Q: What does PBEsol with a finer k-mesh on r²SCAN+rVV10 geometries give for a capacitor at V = 0 (film: wurtzite Al₀.₆₇Sc₀.₃₃N (0001), both electrodes: TiN (111) with Ti termination) (8 cation planes thick, ordered alloy with zigzag chains of the rarer cation, rock-salt TiN strained to fit the film, abrupt single-domain model, polarized from bottom to top, with one added H atom in the layer of cation plane 2 from the bottom, one per 55 Å², neutral cell) (remark: not checked against measurements; the electrode is strained by up to 5.6%)?
A: The energy to add one H relative to H₂ at 0 K, uncorrected is 1.49 eV.